{"compound": "orthorhombic Sr2GeSe2S2", "space_group": "No. 40", "method": "r2SCAN+rVV10 and r2SCAN", "frequency ω of the strongest infrared-active mode [1/cm]": 239, "band strength A of the most intense IR absorption [km/mol]": 298, "total intensity of the IR-active modes [km/mol]": 1781, "wavenumber of the highest-lying longitudinal polar phonon [1/cm]": 392}
{"compound": "rhombohedral La2OSeF2", "space_group": "No. 166", "method": "r2SCAN", "frequency ω of the strongest infrared-active mode [1/cm]": 257, "band strength A of the most intense IR absorption [km/mol]": 1058, "total intensity of the IR-active modes [km/mol]": 3233, "wavenumber of the highest-lying longitudinal polar phonon [1/cm]": 536}
{"compound": "monoclinic SrCuGaF6", "space_group": "No. 5", "method": "r2SCAN", "frequency ω of the strongest infrared-active mode [1/cm]": 465, "band strength A of the most intense IR absorption [km/mol]": 280, "total intensity of the IR-active modes [km/mol]": 1876, "wavenumber of the highest-lying longitudinal polar phonon [1/cm]": 558}
{"compound": "monoclinic La2NiGeO6", "space_group": "No. 14", "method": "r2SCAN+U and HSE06", "frequency ω of the strongest infrared-active mode [1/cm]": 379, "band strength A of the most intense IR absorption [km/mol]": 1123, "total intensity of the IR-active modes [km/mol]": 8461, "wavenumber of the highest-lying longitudinal polar phonon [1/cm]": 676}
{"compound": "LiMnO2", "space_group": "Pmmn", "method": "r2SCAN+U and HSE06", "frequency ω of the strongest infrared-active mode [1/cm]": 492, "band strength A of the most intense IR absorption [km/mol]": 1259, "total intensity of the IR-active modes [km/mol]": 2885, "wavenumber of the highest-lying longitudinal polar phonon [1/cm]": 769}
{"compound": "post-perovskite ferric oxide", "method": "r2SCAN+U and HSE06", "frequency ω of the strongest infrared-active mode [1/cm]": 279, "band strength A of the most intense IR absorption [km/mol]": 2351, "total intensity of the IR-active modes [km/mol]": 5783, "wavenumber of the highest-lying longitudinal polar phonon [1/cm]": 663}
{"compound": "Ba3Sr2CaTe6", "space_group": "C2/m", "method": "r2SCAN+rVV10 and r2SCAN", "frequency ω of the strongest infrared-active mode [1/cm]": 119, "band strength A of the most intense IR absorption [km/mol]": 409, "total intensity of the IR-active modes [km/mol]": 2030, "wavenumber of the highest-lying longitudinal polar phonon [1/cm]": 178}
{"compound": "hexagonal Gd3CuSnS7", "space_group": "No. 173", "method": "r2SCAN and HSE06", "frequency ω of the strongest infrared-active mode [1/cm]": 197, "band strength A of the most intense IR absorption [km/mol]": 848, "total intensity of the IR-active modes [km/mol]": 4708, "wavenumber of the highest-lying longitudinal polar phonon [1/cm]": 394}
{"compound": "chalcopyrite ZnSnN2", "space_group": "I-42d", "method": "r2SCAN", "frequency ω of the strongest infrared-active mode [1/cm]": 436, "band strength A of the most intense IR absorption [km/mol]": 1104, "total intensity of the IR-active modes [km/mol]": 3660, "wavenumber of the highest-lying longitudinal polar phonon [1/cm]": 686}
{"compound": "monoclinic Ba2Bi2O5", "space_group": "No. 14", "method": "r2SCAN", "frequency ω of the strongest infrared-active mode [1/cm]": 197, "band strength A of the most intense IR absorption [km/mol]": 1309, "total intensity of the IR-active modes [km/mol]": 7503, "wavenumber of the highest-lying longitudinal polar phonon [1/cm]": 625}
{"compound": "triclinic SrZnNi(PO4)2", "space_group": "No. 2", "method": "r2SCAN+U and HSE06", "frequency ω of the strongest infrared-active mode [1/cm]": 1046, "band strength A of the most intense IR absorption [km/mol]": 908, "total intensity of the IR-active modes [km/mol]": 7872, "wavenumber of the highest-lying longitudinal polar phonon [1/cm]": 1182}
{"compound": "monoclinic Mg4MnS5", "space_group": "No. 12", "method": "r2SCAN and HSE06", "frequency ω of the strongest infrared-active mode [1/cm]": 232, "band strength A of the most intense IR absorption [km/mol]": 1031, "total intensity of the IR-active modes [km/mol]": 5569, "wavenumber of the highest-lying longitudinal polar phonon [1/cm]": 394}
{"compound": "triclinic PbSbF7", "space_group": "No. 2", "method": "r2SCAN+rVV10 and r2SCAN", "frequency ω of the strongest infrared-active mode [1/cm]": 635, "band strength A of the most intense IR absorption [km/mol]": 297, "total intensity of the IR-active modes [km/mol]": 2115, "wavenumber of the highest-lying longitudinal polar phonon [1/cm]": 696}
{"compound": "rhombohedral cesium hexafluorobromate (CsBrF6)", "space_group": "No. 148", "method": "r2SCAN", "frequency ω of the strongest infrared-active mode [1/cm]": 484, "band strength A of the most intense IR absorption [km/mol]": 1459, "total intensity of the IR-active modes [km/mol]": 2435, "wavenumber of the highest-lying longitudinal polar phonon [1/cm]": 589}
{"compound": "antifluorite potassium oxide", "method": "r2SCAN", "frequency ω of the strongest infrared-active mode [1/cm]": 215, "band strength A of the most intense IR absorption [km/mol]": 887, "total intensity of the IR-active modes [km/mol]": 887, "wavenumber of the highest-lying longitudinal polar phonon [1/cm]": 354}
{"compound": "angelellite (Fe4O3(AsO4)2)", "method": "r2SCAN+U and HSE06", "frequency ω of the strongest infrared-active mode [1/cm]": 533, "band strength A of the most intense IR absorption [km/mol]": 1593, "total intensity of the IR-active modes [km/mol]": 15274, "wavenumber of the highest-lying longitudinal polar phonon [1/cm]": 939}
{"compound": "tetragonal Ba2AgSbO6", "space_group": "No. 87", "method": "r2SCAN", "frequency ω of the strongest infrared-active mode [1/cm]": 595, "band strength A of the most intense IR absorption [km/mol]": 3220, "total intensity of the IR-active modes [km/mol]": 8909, "wavenumber of the highest-lying longitudinal polar phonon [1/cm]": 664}
{"compound": "monoclinic BiSiF7", "space_group": "No. 4", "method": "r2SCAN", "frequency ω of the strongest infrared-active mode [1/cm]": 695, "band strength A of the most intense IR absorption [km/mol]": 885, "total intensity of the IR-active modes [km/mol]": 4416, "wavenumber of the highest-lying longitudinal polar phonon [1/cm]": 834}
{"compound": "triclinic DyCuW2O8", "space_group": "No. 2", "method": "r2SCAN", "frequency ω of the strongest infrared-active mode [1/cm]": 792, "band strength A of the most intense IR absorption [km/mol]": 2824, "total intensity of the IR-active modes [km/mol]": 11089, "wavenumber of the highest-lying longitudinal polar phonon [1/cm]": 916}
{"compound": "NaBa3SbO6", "space_group": "R-3c", "method": "r2SCAN", "frequency ω of the strongest infrared-active mode [1/cm]": 334, "band strength A of the most intense IR absorption [km/mol]": 1913, "total intensity of the IR-active modes [km/mol]": 6993, "wavenumber of the highest-lying longitudinal polar phonon [1/cm]": 604}
{"compound": "Bi(TeO3)F", "space_group": "Pca21", "method": "r2SCAN", "frequency ω of the strongest infrared-active mode [1/cm]": 600, "band strength A of the most intense IR absorption [km/mol]": 532, "total intensity of the IR-active modes [km/mol]": 4778, "wavenumber of the highest-lying longitudinal polar phonon [1/cm]": 767}
{"compound": "trigonal LaCr(PO4)2", "space_group": "No. 147", "method": "r2SCAN+U and HSE06", "frequency ω of the strongest infrared-active mode [1/cm]": 1029, "band strength A of the most intense IR absorption [km/mol]": 5152, "total intensity of the IR-active modes [km/mol]": 10274, "wavenumber of the highest-lying longitudinal polar phonon [1/cm]": 1169}
{"compound": "orthorhombic Ca2MnFeO5", "space_group": "No. 62", "method": "r2SCAN+U and HSE06", "frequency ω of the strongest infrared-active mode [1/cm]": 593, "band strength A of the most intense IR absorption [km/mol]": 1146, "total intensity of the IR-active modes [km/mol]": 7812, "wavenumber of the highest-lying longitudinal polar phonon [1/cm]": 758}
{"compound": "cubic Cd3BeSe4", "space_group": "No. 215", "method": "r2SCAN+rVV10 and r2SCAN", "frequency ω of the strongest infrared-active mode [1/cm]": 425, "band strength A of the most intense IR absorption [km/mol]": 1268, "total intensity of the IR-active modes [km/mol]": 2090, "wavenumber of the highest-lying longitudinal polar phonon [1/cm]": 446}